Computed values

crystal & symmetry & case & functional & remark & result \\
\hline
Ga1 Hf1 Ti1 Zn1 & I-4m2 & - & PBEsol & - & bulk modulus 125 GPa \\
Mg2C3 & Pnnm & Pb substituting for Mg, 1 in 16 & LDA & doubtful: it includes the strain energy of another functional's geometry & ΔE_sub 3.48 eV \\
SrTi4O8 & R-3m & Y substituting for Sr, 1 in 4 & r2SCAN & - & a-axis length 5.893 Å; cell length c 17.56 Å; mean dopant-site bond length (CN = 6) 2.357 Å; change in average atomic volume -2.687 % \\
Al1 Mo2 Ti1(110) surface & F-43m & 11.0 Å film & HSE06 & - & average DOS within approximately ±0.2 eV of the Fermi level 0.490 states/eV per atom \\